Computed values

Bi$_{2}$Ag$_{3}$Cs$_{3}$ (R$\bar{3}$m, no. 166) was studied in PBEsol-1/2, where its excess of the least direct gap over the band gap in PBEsol-1/2 equals 0.20 eV.